DFT results

Al(N(CH₃)₂)2Cl* dissociation to Al(N(CH₃)₂)Cl* + N(CH₃)₂* on the Al/Ni termination of NiAl(110) by optB88-vdW//rev-vdW-DF2 (remark: this method puts whole depositions too far uphill) => reaction energy (each species adsorbed separately) 0.65 eV
the reaction SiCl* → Cl* + Si* on Cu(111) by RPBE//rev-vdW-DF2 (remark: not checked against measurements) => reaction energy (each species adsorbed separately) 0.60 eV